First-principles data

* Ca2PdCuP2 (#187), neutral O at an interstitial site (O_i), 24-atom host supercell: r2SCAN+D3(BJ) density of states within about 0.4 eV of the Fermi energy 0.203 states/eV per atom
* MgRh2 (Fd-3m), Ir substituting for Rh, 1 in 16: r2SCAN+SOC density of states within about 0.4 eV of the Fermi energy 0.909 states/eV per atom
* La2Co2Si (#166): GGA-PBEsol density of states within about 0.4 eV of the Fermi energy 1.048 states/eV per atom
* TiRu5Al4 (#123), neutral Ru-on-Al antisite (Ru_Al) (site 1 of 2), 40-atom host supercell: GGA-PBEsol density of states within about 0.4 eV of the Fermi energy 0.673 states/eV per atom
* Ca3Ag2Ga (#123): GGA-PBEsol density of states within about 0.4 eV of the Fermi energy 0.588 states/eV per atom
* ScV2B6 (P6/mmm): HSEsol density of states within about 0.4 eV of the Fermi energy 0.250 states/eV per atom
* TiMoNi2Al4 (Pmm2), neutral Ni vacancy (next to 6 Al, 4 Ni and 2 Ti), 32-atom cell: BLYP density of states within about 0.4 eV of the Fermi energy 0.653 states/eV per atom
* CsCl-type PdAl: GGA-PBEsol density of states within about 0.4 eV of the Fermi energy 0.321 states/eV per atom
* Hf4SiN2 (#63), neutral Hf self-interstitial (Hf_i), 42-atom host supercell: r²SCAN density of states within about 0.4 eV of the Fermi energy 0.347 states/eV per atom
* Mo2V3Co (R-3m): SG4 density of states within about 0.4 eV of the Fermi energy 1.308 states/eV per atom
* ordered Hf0.5Zr1.5Pd (#99), Pt atom occupying a Pd lattice site (Pt_Pd) (next to 8 Zr), substitution level 1/8: r²SCAN density of states within about 0.4 eV of the Fermi energy 0.645 states/eV per atom
* Au5Ag2Cu (#12): MS-B86bl density of states within about 0.4 eV of the Fermi energy 0.295 states/eV per atom
* BaRh2GaAs (#107), Hg atom occupying a Ga lattice site (Hg_Ga), substitution level 1/5: GGA-PBEsol density of states within about 0.4 eV of the Fermi energy 0.342 states/eV per atom
* Mg4ZrNb3N8 (#166), neutral Mg monovacancy (V_Mg) (site 1 of 2), 32-atom host supercell: optPBE-vdW (remark: doubtful: the average over energy may be far from the value at the Fermi level itself, and can even change the other way) density of states within about 0.4 eV of the Fermi energy 0.249 states/eV per atom
* ordered PtSe1.5Te0.5 (#10), neutral Se monovacancy (V_Se) (site 3 of 3), 24-atom host supercell: optB88-vdW density of states within about 0.4 eV of the Fermi energy 0.359 states/eV per atom
* InSn3Se4 (#123): r²SCAN density of states within about 0.4 eV of the Fermi energy 0.198 states/eV per atom